Formula & Symmetry & System & Functional & Defect formation enthalpy ΔH$_f$ [eV] \\
\hline
ZrNb5N6 & R32 & neutral O interstitial, 48-atom cell, from the pure elements & DFT (PBEsol) & 0.88 \\